Within PET-OMat-S (machine-learned potential), ordered In0.6Al0.4P0.2Sb0.8 (R3m) (+3% biaxial strain in the (0001) plane, other dimensions held) is found to have an elastic strain energy of 17.70 meV per atom and an average in-plane stress (σxx + σyy)/2 (tensile > 0) of 2.748 GPa.

Ni2Te (Cmcm) (+1.5% biaxial strain in the (010) plane) was studied in LDA, where its DOS within ~0.2 eV of EF equals 1.065 states/eV per atom, its elastic strain energy equals 2.518 meV per atom and its average in-plane stress (σxx + σyy)/2 (tensile > 0) equals 1.551 GPa.